formula  case  functional  remark  result
freestanding HfO2 membrane with (-111) faces and 6 cation layers, derived from the monoclinic P21/c polymorph  with 2 H2O taken up on each face, doped with 1 Al for Hf and 1 interstitial H per 44 Å² cell, dopants in the outermost cation layer  r²SCAN+rVV10  not checked against measurements; sensitive to the arrangement of H  doping-induced shift of the dopant-side vacuum level relative to the far-side vacuum level -0.18 eV
unsupported (001) nanosheet comprising 6 cationic layers of orthorhombic Pca21-ZrO2  polar axis c, 1×2 cell, with 2 × (OH⁻ added on the positive face and H⁺ added on the negative face), doped with 1 Zn for Zr and 1 O vacancy per 53 Å² cell, dopants in the middle layers  r²SCAN on r²SCAN+rVV10 geometries  not checked against measurements; the doped film is only metastable; includes a rearrangement of a face; sensitive to the arrangement of H; its sign can depend on which middle layer the dopants took  vacuum-level offset of the doped film minus that of the undoped film (positively polarized surface relative to negatively polarized surface) -1.52 eV
a free-standing (111) film of 6 cation layers cut from polar orthorhombic (Pca21) Hf0.5Zr0.5O2  polar axis c, Hf and Zr in alternate planes, 1×2 cell, with 2 × (OH⁻ added on the positive face and H⁺ added on the negative face), doped with 2 Y for Hf and 1 O vacancy per 91 Å² cell, dopants in the middle layers  r²SCAN+rVV10  not checked against measurements; sensitive to the arrangement of H; its sign can depend on which middle layer the dopants took  vacuum-level offset of the doped film minus that of the undoped film (positively polarized surface relative to negatively polarized surface) 0.07 eV
a free-standing (101) film of 6 cation layers cut from tetragonal (P42/nmc) HfO2  indexed on a 3.6 × 3.6 × 5.2 Å cell, with 2 H2O taken up on each face, doped with 2 La for Hf and 1 O vacancy per 45 Å² cell, dopants in the middle layers  r²SCAN on r²SCAN+rVV10 geometries  not checked against measurements; the doped film is only metastable; sensitive to the arrangement of H; its sign can depend on which middle layer the dopants took  dopant-induced change in the vacuum energy difference across the slab (surface with higher E_vac before doping minus the opposite surface) -0.64 eV
7-cation-layer free-standing (0001) slab of hexagonal wurtzite AlN (P63mc)  2×2 cell, with 3 × (OH⁻ added on the positive face and H⁺ added on the negative face), doped with 1 La for Al per 33 Å² cell, dopants in the middle layers  LDA on r²SCAN+rVV10 geometries  not checked against measurements; sensitive to the arrangement of H; its sign can depend on which middle layer the dopants took  vacuum-level offset of the doped film minus that of the undoped film (positively polarized surface relative to negatively polarized surface) -0.23 eV
a free-standing (111) film of 6 cation layers cut from polar orthorhombic (Pca21) ZrO2  polar axis c, with 1 × (OH⁻ added on the positive face and H⁺ added on the negative face), doped with 2 Y for Zr and 1 O vacancy per 46 Å² cell, dopants in the outermost cation layer at the polarization's positive face  PBEsol on r²SCAN+rVV10 geometries  not checked against measurements; includes a lasting rearrangement of the host; sensitive to the arrangement of H  vacuum-level offset of the doped film minus that of the undoped film (positively polarized surface relative to negatively polarized surface) -0.79 eV
unsupported (001) nanosheet comprising 6 cationic layers of orthorhombic Pca21-ZrO2  polar axis c, 1×2 cell, with 2 × (OH⁻ added on the positive face and H⁺ added on the negative face), doped with 2 In for Zr and 1 O vacancy per 53 Å² cell, dopants in the outermost cation layer at the polarization's positive face  PBEsol on r²SCAN+rVV10 geometries  not checked against measurements; includes a lasting rearrangement of the host; sensitive to the arrangement of H  vacuum-level offset of the doped film minus that of the undoped film (positively polarized surface relative to negatively polarized surface) 0.69 eV
unsupported (001) nanosheet comprising 6 cationic layers of orthorhombic Pca21-ZrO2  polar axis c, 1×2 cell, with 2 × (OH⁻ added on the positive face and H⁺ added on the negative face), doped with 2 La for Zr and 1 O vacancy per 53 Å² cell, dopants in the outermost cation layer at the polarization's negative face  LDA on r²SCAN+rVV10 geometries  not checked against measurements; sensitive to the arrangement of H  vacuum-level offset of the doped film minus that of the undoped film (positively polarized surface relative to negatively polarized surface) 0.44 eV